diamond cubic Si in Fd-3m, Au on Si's site next to interstitial F, charge -1, spin 1/2, about Cs symmetry, nucleus: F with 1 Si at 1.63 Å, part of the defect, 2.67 Å from the atom with the most spin by hybrid DFT (HSE06) (remark: sensitive to the k-mesh) => Voronoi atomic spin population ρ 0.015 electrons, site-projected net spin of s character (PAW sphere) 0.001 electrons, site-projected net spin of p character (PAW sphere) 0.003 electrons